compound & space group & system & functional & remark & result \\
\hline
gaseous SnMe2(NH2) & - & name: amidodimethyltin & binary-encounter-Bethe (BEB) theory on Hartree-Fock orbitals with an ωB97M-V threshold & not checked against measurements & total electron-impact ionization cross section at 50 eV 12.4 Å²; total electron-impact ionization cross section at 70 eV 12.8 Å²; total electron-impact ionization cross section at 100 eV 12.2 Å²; total electron-impact ionization cross section at 200 eV 9.37 Å²; total electron-impact ionization cross section at 500 eV 5.36 Å²; total electron-impact ionization cross section at 1000 eV 3.22 Å² \\
amorphous Si3N4 with 4.3 NH2 and 4.3 NH per nm² & - & reaction [C4H7O2]* + Mo(CO)6 → [C4H7O2]Mo(CO)5* + CO at a full inhibitor layer of butanoic acid (bound by nPrCOOH + NH2* → C4H7O2* + NH3; 4.3 per nm²), less one molecule per cell,, 1.16 nm² cell, gas at 10 Pa & transition-state theory on rev-vdW-DF2//r²SCAN+rVV10 & not checked against measurements; its edge-sharing tetrahedra may be unusually reactive; one patch of a glass that a learned potential made; the slab has a lower form; with estimated vibrations & Arrhenius activation energy of the reaction from the adsorbed state (250 °C) 1.41 eV; log10 of the rate constant of the reaction from the adsorbed state in s⁻¹ (250 °C) -1.3; log10 of the reverse rate constant in s⁻¹ (250 °C) 9.2; log10 of the reaction probability per collision (250 °C) -13.6 \\
germanium & - & Pt_Ge, net magnetization 1 μB (q = +1), 0 μB (q = 0) & HSE06 + one-dimensional multiphonon theory & the spin is unsure; such values missed their lab check badly, and real capture can be far faster & direct multiphonon capture cross-section at 300 K (hole capture at charge 0) 3.5e-14 cm²; direct multiphonon capture cross-section at 150 K (hole capture at charge 0) 5.6e-14 cm²; direct multiphonon capture cross-section at 450 K (hole capture at charge 0) 2.5e-14 cm²; direct multiphonon capture coefficient at 300 K (hole capture at charge 0) 6.6e-07 cm³/s; activation energy of the capture cross-section near 300 K (hole capture at charge 0) -0.02 eV \\
Al1 Os1 & Pm-3m, cubic & C at a vacancy trap on the Al sublattice, 4 Os and 1 Al around the carbon atom & DFT-r2SCAN & rough, from a coarse k-mesh & relaxation volume -1.7 Å³ \\
h-BN & P63/mmc & P on B's site & r²SCAN+rVV10 & - & distance from the P atom to its nearest neighbour, N (charge +2) 1.58 Å; displacement of the P atom from the lattice site (charge +2) 0.75 Å; distance from the P atom to its nearest neighbour, N (charge +1) 1.61 Å; displacement of the P atom from the lattice site (charge +1) 0.52 Å; distance from the P atom to its nearest neighbour, N (charge 0) 1.69 Å; displacement of the P atom from the lattice site (charge 0) 0.64 Å \\
the Σ3 (55-1)/(117)[1-10] asymmetric tilt grain boundary in fcc Ag & - & - & DFT-PBEsol & not checked against measurements; a lower structure may exist & work of separation 1.98 J/m² \\
amorphous mixed oxide of indium, gallium and zinc in the atomic proportions 1:3:2 & - & Zn atom (neighbours O at 1.96, 1.97, 1.98 and 2.04 Å; nearest metal Zn at 3.08 Å), undefected host, quenched structure no. 7 & HSE06 ΔSCF on r²SCAN geometries & not checked against measurements; a learned potential made the glass & core-level Zn 2p binding-energy shift (relative to its element's mean in the defect-free film) -0.01 eV \\
gas-phase reaction Mg(OMe)2 + NH3 → Mg(NH2)(OMe) + MeOH & - & - & PBE0-D3(BJ) & - & magnitude of the transition state's imaginary frequency 83 cm-1; N-H distance in the transition state (breaking bond) 1.574 Å; Mg-O distance in the transition state (breaking bond) 1.990 Å; O-H distance in the transition state (forming bond) 1.056 Å; Mg-N distance in the transition state (forming bond) 2.002 Å \\